{"formula": "NiMn2(BO3)2", "sg": "P21212", "xc": "r2SCAN", "maximum local moment m_max [Bohr magnetons]": 4.18, "saturation magnetisation μ_0M_s [T]": 0.00, "energy change from FM to the most stable non-FM ordering [meV per magnetic atom]": -23}